Computed values

At the r2SCAN meta-GGA level, interstitial V at the 90° Shockley partial in Si [Fd-3m] (Burgers vector 1/6⟨112⟩, line along ⟨110⟩, glide plane (111), core structure: glide set, with the single-period reconstruction, one defect per 15.4 Å of line) shows a nearest-neighbour distance of V in the bulk, charge state +1 of 2.47 Å, a Löwdin charge of V in the bulk, charge state +1 of 0.61 e and a Hirshfeld μ(V), bulk site, charge state +1 of 2.41 μB.